Calculated properties

* ScGe2SbSe5 (P3m1): rev-vdW-DF2 calculated band gap 0.64 eV
* Zr₂VPd₃Si₃ (Amm2): PET-OMat-S (machine-learned potential) shear modulus (Hill average) 70.04 GPa, Young's modulus (Hill average) 183.1 GPa
* GeTiO₃ (Amm2): MACE-MPA-0 (machine-learned potential) (remark: without LO-TO splitting) highest zone-center phonon frequency 621 cm⁻¹
* LiSi2N3 (Cmc21), +3.38% shear strain between [100] and [001]: LDA lowest optical phonon at the zone centre (negative if imaginary) 255.8 cm⁻¹, mean electronic relative permittivity 4.303, long-wavelength refractive index (mean over directions) 2.074